Computed values

r²SCAN gives W9FeAl (Cmmm) a magnetic moment per atom of 0.0 μB per atom.
r²SCAN+rVV10 gives Sr3Zn2As2Se2 (R-3m) a compression modulus of 55 GPa.
r²SCAN predicts that Cs2Zr9Ru12Al5Sb2 (P-4m2) has an energy relative to competing phases of 52 meV per atom, an E_coh per atom of 5.73 eV atom⁻¹ and a total DOS at the Fermi energy of 0.32 per eV per atom.
GGA-PBEsol gives Ag4CdAl3 (P3m1) a ρ of 7.74 g/cc, an energy relative to competing phases of 45 meV per atom and a total DOS at the Fermi energy of 0.21 per eV per atom.
r²SCAN+rVV10 gives NaHf4Cu2Si4P2Se2Cl (I4/mmm) a calculated VBM–CBM gap of 0.0 eV.
r²SCAN gives Na5WSbSe2S6 (I-4) a formation energy per atom of -0.9 eV atom⁻¹.
r²SCAN+rVV10 predicts that Ba4Sr8Ca4LaAsS16 (I4/m) has a magnetic moment per atom of 0.0 μB per atom.
r²SCAN gives Sr2Ce2O5 (Cmcm) (remark: the magnetic order is undecided) a magnetic moment per atom of 0.2 μB per atom.
r²SCAN gives U3As5S (Pmmn) a ρ of 9.53 g/cc, an energy relative to competing phases of 20 meV per atom, an E_coh per atom of 4.81 eV atom⁻¹ and a total DOS at the Fermi energy of 0.49 per eV per atom.
HSE gives In4GeTe3S (Pa-3) a calculated minimum direct band gap of 1.38 eV.
r²SCAN+rVV10 predicts that nickel dioxide (Pnnm) has a modulus of rigidity of 134 GPa and a modulus of elasticity of 341 GPa.
r²SCAN gives NaHf2N3 (P-3m1) a magnetic moment per atom of 0.0 μB per atom.